Computed values

InBP2 [R3m], V_{In}^0, 28-atom host supercell
functional: LDA
density of states within about 0.4 eV of the Fermi energy: 0.171 states/eV per atom

ZrHfNi4Si4 [Cmmm]
functional: SCAN
density of states within about 0.4 eV of the Fermi energy: 0.522 states/eV per atom

TaSiCSn [Pmm2], Al_{Ta}, 25% Al-doped
functional: LAK
density of states within about 0.4 eV of the Fermi energy: 0.317 states/eV per atom

Ti2HfN3 [Immm], C_{N} (site 1 of 2), 6.67% C-doped
functional: PBE
density of states within about 0.4 eV of the Fermi energy: 0.407 states/eV per atom

NiScSi [Pnma]
functional: PW91+SOC
density of states within about 0.4 eV of the Fermi energy: 0.524 states/eV per atom

InTaScC [P-6m2]
functional: PBEsol
density of states within about 0.4 eV of the Fermi energy: 0.364 states/eV per atom

Co3Rh3Ru2 [P3m1]
functional: r2SCAN
density of states within about 0.4 eV of the Fermi energy: 0.998 states/eV per atom
spin polarization P close to the Fermi level: -30.00 %
largest on-site spin moment: 2.091 μ_B

La2Be3As3P [Amm2]
functional: AM05
density of states within about 0.4 eV of the Fermi energy: 0.214 states/eV per atom

VNbTi2Si8 [Pmm2], Ge_{Si} (site 1 of 8), 12.5% Ge-doped
functional: revPBE
density of states within about 0.4 eV of the Fermi energy: 0.450 states/eV per atom

Nb2Mo2SSe7 [P3m1], Sb substituting for Nb (next to 3 S and 3 Se), 25% Sb
functional: LDA
density of states within about 0.4 eV of the Fermi energy: 0.357 states/eV per atom

Nb2Ta3TiN6 [Pm], V_{Nb}^0 (site 1 of 2), 24-atom host supercell
functional: r²SCAN+rVV10
remark: doubtful: the average over energy may be far from the value at the Fermi level itself, and can even change the other way
density of states within about 0.4 eV of the Fermi energy: 0.295 states/eV per atom

R8 Ge [R-3], V_{Ge}^0 (site 1 of 2), 32-atom host supercell
functional: LDA
density of states within about 0.4 eV of the Fermi energy: 0.257 states/eV per atom

Ca3Sr5 [I4/mmm]
functional: PBEsol
density of states within about 0.4 eV of the Fermi energy: 1.122 states/eV per atom

AlCu [P-6m2], Li_{Cu}, site fraction 1/18
functional: r2SCAN
density of states within about 0.4 eV of the Fermi energy: 0.231 states/eV per atom

NbSrKPO6 [F-43m], Sc_{Nb}, site fraction 1/4
functional: r2SCAN
density of states within about 0.4 eV of the Fermi energy: 0.260 states/eV per atom

LaZn2CP [P4mm]
functional: PBE
remark: doubtful
density of states within about 0.4 eV of the Fermi energy: 0.147 states/eV per atom

OsSe2 [Pa-3]
functional: PBE
remark: doubtful
density of states within about 0.4 eV of the Fermi energy: 0.098 states/eV per atom

Co8FeSe6S2 [I4/mmm]
functional: PBEsol
density of states within about 0.4 eV of the Fermi energy: 0.556 states/eV per atom

CoMnLi2P2 [P-4m2]
functional: PBEsol
density of states within about 0.4 eV of the Fermi energy: 0.524 states/eV per atom

Al2CaSi2 [P-3m1], Al_{Ca}^0, biaxially strained by +1% in the (0001) plane, cell of 30 atoms
functional: MS2
density of states within about 0.4 eV of the Fermi energy: 0.153 states/eV per atom

BaPbSO6 [F-43m]
functional: AM05
remark: doubtful: the average over energy may be far from the value at the Fermi level itself, and can even change the other way
density of states within about 0.4 eV of the Fermi energy: 0.797 states/eV per atom

Ga4FeAgSe8 [C2]
functional: PBE
density of states within about 0.4 eV of the Fermi energy: 0.357 states/eV per atom
spin polarization P close to the Fermi level: -4.48 %
largest on-site spin moment: 3.217 μ_B

Ge3C [P-4m2]
functional: PBEsol
density of states within about 0.4 eV of the Fermi energy: 0.139 states/eV per atom

NbWMo [P3m1], neutral W-on-Nb antisite, 27-atom cell
functional: PBEsol
density of states within about 0.4 eV of the Fermi energy: 0.486 states/eV per atom